With PET-OMat-S (machine-learned potential), we obtain for CdHgIn8Sb8Se2 (space group Cm) a GH of 16.45 GPa, an E_VRH of 43.20 GPa, an ω_max(Γ) of the simulation cell of 189.3 cm-1, a Poisson's ratio (Voigt–Reuss–Hill average) of 0.313, a longitudinal wave speed cL in a polycrystal of 3.307 km/s and a vt (polycrystal) of 1.724 km/s.
Calculations on the (11-20) facet of TaWMo4Al2 (space group R-3m) (11.1 Å thick film) with r²SCAN yield a surface energy of 2.4 J/m².
Calculations on the (100) surface of Ga5PAs4 (space group Imm2) (4.0 Å film) with HSE06@PBE yield a VBM depth below vacuum of 5.7 eV.
With WC, we obtain for the (0 0 1) facet of Cu2Al (space group Cmcm) (8.5 Å thick film) a mean density of states in a window of roughly ±0.2 eV centred on EF of 0.368 states/eV per atom.